Ca<sub>2</sub>LaCu<sub>9</sub> [R-3m, rhombohedral] / DFT-r2SCAN / K<sub>0</sub> 86 GPa
Ni3Zn2Ge [Cmmm] / DFT-r2SCAN / K<sub>0</sub> 167 GPa